DFT results

| Formula | System | Method | Ni–P bond length in the adsorbate [Å] | F–P bond length in the adsorbate [Å] |
|---|---|---|---|---|
| adsorbed Ni(PF3)4 on NiSi(111) (mixed Ni/Si termination, I precoverage 3.9 nm⁻²) | slab cell with a surface area of 1.54 nm² | rev-vdW-DF2 | 2.10 | 1.58 |